Simulation summary

crystal & symmetry & case & theory & volume [Å³ per atom] \\
\hline
Mg2ZnCdHg2Te6 & Pmn21 & 2 + 2 superlattice & r2SCAN meta-GGA & 33.7 \\